| Crystal | Symmetry | Method | Calculated band gap [eV] | experiment |
|---|---|---|---|---|
| Cu2(PO4)F | C2/c | HSE06 | 3.96 | - |
| Co-Pd-Ag compound CoPd2Ag | P4/mmm | HSE06 | 0.00 | - |
| Mg2SiO4 | Cmc21 | HSE06 | 6.75 | Mg2SiO4 (forsterite, Pnma): band gap = 8.8 eV (298 K, approximate value) |
| rubidium tungsten fluoride (Rb2WF7) | Pmn21 | HSE06 | 2.05 | - |